First-principles data

Formula  Symmetry  System  Theory  Remark  Result
non-crystalline In-Ga oxide of metal composition In:Ga = 3:1  -  O atom (bonded to 2 In and 1 Ga; 3.27 Å from the defect) at an O vacancy (charge +2; the missing O was bonded to 3 In and 1 Ga; nearest metals In at 2.1 Å, Ga at 2.4 Å, In at 2.5 Å, In at 2.7 Å and Ga at 3.3 Å)  HSE06 on r2SCAN geometries  such values missed their lab check; a learned potential made the glass  quadrupole coupling C_Q of ¹⁷O 3.94 MHz
near-interfacial As vacancy in the Al2O3/InAs(001) heterostructure (In-terminated substrate)  -  at 2.0 Å into InAs off interface 1, the cation-terminated InAs (001) upper face bordering Al2O3, with bonds to 4 In  TASK  one site in one model; one charge is only metastable; includes a wider rearrangement of the stack; the defect moves or rebonds away from this site; not converged with the cell's size; the same calculation in HSE06 missed its lab check  transition level above valence band of InAs (-1/-3) 1.49 eV
Ga2O3 in the amorphous phase  -  O atom (bonded to 3 Ga; 3.43 Å from the defect) at an O vacancy with one H 2.6 Å away (charge -1; as H on metal; the missing O was bonded to 4 Ga; the metals nearest to the vacant site are Ga at 1.5 Å, Ga at 1.8 Å, Ga at 2.3 Å, Ga at 2.3 Å and Ga at 3.3 Å)  LAK on r2SCAN geometries  such values missed their lab check; a learned potential made the glass; metals trap two of the electrons  quadrupole coupling C_Q of ¹⁷O 5.26 MHz
tetragonal α-cristobalite SiO2(101) with 4.9 singly hydroxylated Si per nm²  -  one impact of a neutral 50 eV Ar atom, normal impact, in-plane distance from the aim point 0.60 Å for H (height 0.1 Å) and 1.31 Å for O (depth 0.3 Å), sample at 0 K, depths referenced to the topmost host atom, negative outward  r2SCAN molecular dynamics  the total energy wasn't well conserved; one trajectory, not a mean  kinetic energy of the slab (at 28.9 fs) 13.44 eV; kinetic energy of the slab (at 34.8 fs) 14.10 eV; kinetic energy of the slab (at 53.6 fs) 13.27 eV; kinetic energy of the slab (at 74.9 fs) 16.81 eV; kinetic energy of the slab (at 167.1 fs) 13.03 eV; kinetic energy of the slab (at 272 fs) 9.94 eV
addition OsO4(g) + SiH2Cl2(g) → OsO3(SiH2ClO)Cl(g)  -  -  ωB97X-D3(BJ)  -  Si-Cl distance (broken bond, in the product) 3.02 Å; Si-Cl Mayer bond order (broken bond, in the product) 0.08; Os-Cl distance (new bond in the product) 2.34 Å; Os-Cl Mayer bond order (new bond in the product) 0.87; Si-O distance (new bond in the product) 1.65 Å; Si-O Mayer bond order (new bond in the product) 1.02
zinc-blende aluminium phosphide  F-43m  Ni_i, neutral charge state  r²SCAN  rough, as an atom is too loosely held to be harmonic  stretching force constant between Ni and P (the 4 nearest P) 1.9 eV/Å²; stretching force constant between Ni and Al (the 6 nearest Al) 0.2 eV/Å²
gaseous Ru(O2CH)3  -  name: tris(formato)ruthenium  binary-encounter-Bethe (BEB) theory on G0W0 levels//ωB97X-D3(BJ)  not checked against measurements  electron-impact ionization rate coefficient (Maxwellian electrons, kT = 2 eV) 3.4e-16 m³/s; electron-impact ionization rate coefficient (Maxwellian electrons, kT = 3 eV) 3.1e-15 m³/s; electron-impact ionization rate coefficient (Maxwellian electrons, kT = 5 eV) 2.2e-14 m³/s; electron-impact ionization rate coefficient (Maxwellian electrons, kT = 10 eV) 1.2e-13 m³/s
(33-65) twin boundary in WC-type TaN  -  -  r²SCAN  not checked against measurements; a lower structure may exist; the cut leaves faces that lie above the crystal's plain ones  work of separation 3.84 J/m²
product complex of the gas-phase silylation Ir(cod)Cp + SiH4 → Ir(SiH3)(cod) + CpH  -  singlet; cod: 1,5-cyclooctadiene  r2SCAN-D4//ωB97X-D3(BJ)  not checked against measurements  enthalpy at 298 K relative to the separated reactants -10.6 kJ/mol
theta-Al2O3  C2/m  Mg on Al's site next to N on O's site, in its lowest form at each charge  HSE06  the supercell may bias an open shell's anisotropy; not checked against measurements  lowest principal value of the elastic dipole (positive if it expands the crystal) (charge +1, Fermi level at the valence band top) 1.9 eV; middle principal value of the elastic dipole (positive if it expands the crystal) (charge +1, Fermi level at the valence band top) 16.3 eV; highest principal value of the elastic dipole (positive if it expands the crystal) (charge +1, Fermi level at the valence band top) 17.5 eV
pristine GaN (10-10) facet  -  F atom (bonded to Xe, and to Ga of the surface) of intact adsorbed XeF2, surface coverage 1.01 nm⁻²  r2SCAN ΔSCF on r2SCAN+rVV10 geometries  its lab check passed, but had no case like this; at best metastable, as a reacted form is lower; less sure, as electrons probably drifted into a level that the hole pulls down  core-level F 1s binding energy (from the vacuum level of the adsorbate-free surface, calibrated to one measured line) 689.64 eV
non-crystalline Ga-Zn oxide of metal composition Ga:Zn = 1:5  -  O atom (bonded to 1 Ga and 2 Zn; 3.39 Å from the defect) at an O vacancy holding one H (charge -1; as H on metal; the missing O was bonded to 2 Ga and 1 Zn; nearest metals Ga at 1.4 Å, Ga at 1.6 Å, Zn at 1.7 Å, Zn at 3.2 Å and Zn at 3.3 Å)  r²SCAN  such values missed their lab check; a learned potential made the glass; it may ionize in a larger cell; metals trap two of the electrons, and in HSE06 such forms are almost never as stable as charge +1  quadrupole coupling C_Q of ¹⁷O 3.70 MHz; field-gradient asymmetry η 0.67